| compound | symmetry | method | heat of formation [eV atom⁻¹] |
|---|---|---|---|
| Br3 Cl3 O1 P2 | P-1, #2 | r²SCAN+D4 | -0.9 |
| As1 Nd1 S1 | C2/m, #12 | PBE | -1.6 |